Computed values

Q: What does r²SCAN give for Al2 Ga1 N3 in Imm2, No. 44?
A: The ε(0) is 8.6.

Task: estimate the r²SCAN result for Au1 Br4 K5 in C2/m, No. 12 (constrained to the K5AuCl4 lattice).
Answer: ε(0) 4.4

Q: What does GGA-PBEsol give for H2 Hf1 Te1 in I4mm, No. 107?
A: The ε(0) is 12.1.

Task: estimate the GGA-PBEsol result for Cs1 F6 Li1 Ti1 in P312, No. 149.
Answer: ε(0) 6.9

Task: estimate the r²SCAN+D3(BJ) result for Al1 Cs2 H6 Na1 in Fm-3m, No. 225.
Answer: ε(0) 8.5

Task: estimate the r²SCAN+D3(BJ)-ATM result for BeCdO2 in I-42d (at 3 GPa).
Answer: ε(0) 11.2

Task: estimate the GGA-PBEsol result for Ge1 La1 N1 O2 in Imma, No. 74 (remark: doubtful).
Answer: ε(0) 41.7

Task: estimate the PBEsol+U+D3(BJ)-ATM result for zinc-blende ZnS in F-43m, No. 216 (-1% [001] uniaxial strain).
Answer: ε(0) 8.4
When unstrained ZnS (cubic, F-43m) is measured, the static permittivity is 8.4.